First-principles data

Formula  Case  Method  Remark  Result
amorphous In-Ga-O with In:Ga = 1:5  O atom (bonded to 3 Ga at 1.82 to 1.88 Å) (the lower in coupling of 2 such), quenched, defect-free, sample ID 4  r2SCAN with semicore states  such values missed their lab check; a learned potential made the glass  ¹⁷O NMR quadrupolar coupling parameter C_Q 4.27 MHz
low-density amorphous InGaZnO4 (5.24 g/cm³)  O atom (bonded to 2 Ga and 1 Zn; to 2 Ga and 2 Zn without the defect; 2.87 Å from the defect) at interstitial H (charge +1; as a hydroxyl; nearest metals Zn at 2.5 Å, In at 2.7 Å, Zn at 3.0 Å, Zn at 3.1 Å and Ga at 3.4 Å)  HSE06 on r2SCAN geometries  such values missed their lab check; a learned potential made the glass; includes a lasting rearrangement of the glass  ¹⁷O NMR quadrupolar coupling parameter C_Q 5.17 MHz
amorphous In-Ga-O with In:Ga = 1:2  O atom (bonded to 2 In and 1 Ga; to 3 In and 1 Ga without the defect; 2.07 Å from the defect) at an O vacancy (charge +2; the missing O was bonded to 2 In and 2 Ga; nearest metals Ga at 2.3 Å, In at 2.4 Å, Ga at 2.4 Å, In at 2.4 Å and Ga at 3.3 Å)  LAK on r2SCAN geometries  such values missed their lab check; a learned potential made the glass  ¹⁷O NMR quadrupolar coupling parameter C_Q 3.67 MHz
amorphous phase of In-Ga-Zn-O with 1:4:1 cation stoichiometry  O atom (bonded to 1 In, 2 Ga and 1 Zn; 3.12 Å from the defect) at interstitial H (charge -1; as H on metal; nearest metals In at 1.8 Å, Ga at 2.2 Å, Ga at 2.5 Å, Ga at 2.7 Å and In at 2.8 Å)  r2SCAN meta-GGA  such values missed their lab check; a learned potential made the glass; usually not the lowest form at this charge; includes a lasting rearrangement of the glass  ¹⁷O NMR quadrupolar coupling parameter C_Q 2.87 MHz; quadrupolar asymmetry parameter η_Q 0.64